Simulation summary

- Sc₄Pt₂AgZn (R3̄m, #166), (112̄0) slab, 11.6 Å thick layer: r2SCAN+SOC work function 3.74 eV
- Mn₈Al₇As (Fd3̄m, #227), far configuration: HISS (remark: doubtful: it includes the strain energy of another functional's geometry) interaction energy of the pair (negative for attraction) -0.077 eV
- TiS₂I₂ (C2/m, #12), 2D sheet, 3 monolayers: rVV10 computed smallest direct gap 0.738 eV
- RuCoAl₂ (Pmm2, #25), neutral Ru on the Co site (Ru_{Co}) (next to 8 Al, 4 Co and 2 Ru), 24-atom supercell: DFT (LDA) density of states within about 0.4 eV of the Fermi level 0.638 states/eV per atom
- AgPtCu₁₀ (I4/mmm, #139): optPBE-vdW volume 13.0 Å³ per atom
- Y5InAl4 (P4/mmm): DFT-r2SCAN density of states within about 0.2 eV of the Fermi level 0.336 states/eV per atom
- CuPN₂ (I4̄2d, #122), Ni on the P site (Ni_{P}), substituted fraction x = 1/8: HSE12 (remark: doubtful: the moment doesn't fit the electron count, so bands are partly filled on this k-mesh) computed widest gap near the Fermi level 1.392 eV, computed gap between filled and empty levels 0.000 eV, net spin moment of the cell 2.5 μB, largest spin moment on one atom 1.748 μB
- Ag₃Au₃Cu (Imm2, #44): DFT-PBEsol bulk modulus 148 GPa